Computed values

crystal  space group  case  theory  remark  result  experiment
zincblende indium monophosphide  F-43m  +3.6% [110]/[001] shear strain  r2SCAN+D3(BJ)  -  calculated Eg 0.87 eV  unstrained InP (sphalerite, F-43m): band gap 1.35 eV (at Γ)
yavapaiite-type BaGeP2O8  C2/m  -  DFT (PBEsol)  -  lowest q = 0 optical phonon frequency ν_opt (minus sign if imaginary) 71.25 cm⁻¹  -
Sb3S2  I4/mmm  -  optB88-vdW  -  DOS near EF (about ±0.2 eV) 0.357 states/eV per atom  -
Ti2Si3C5  P3m1  -  MACE-MPA-0 (machine-learned potential)  -  G_VRH 82.65 GPa; Young's modulus (Voigt–Reuss–Hill average) 215.0 GPa; elastic tensor component C11 329.9 GPa; elastic tensor component C12 134.7 GPa; elastic tensor component C13 116.2 GPa; elastic tensor component C33 247.0 GPa  -
Zn4AgInLa6  I4/mmm  -1.2% [001] uniaxial strain  DFT (r2SCAN)  -  mean transverse normal strain 0.473 %  -
Hg2Tl2RbCsS4  P2  under biaxial strain of +0.5% in the (001) plane  DFT (r2SCAN)  without LO-TO splitting  highest optical phonon frequency at Γ 353 cm⁻¹  -
AgBaF6  R-3m  -  hybrid DFT (HSE06)  -  enthalpy of formation -1.92 eV per atom  -
CaLiSb  I4/mmm  -  PBEsol+D3(BJ)  doubtful: it includes the strain energy of another functional's geometry  enthalpy of formation -0.82 eV per atom  -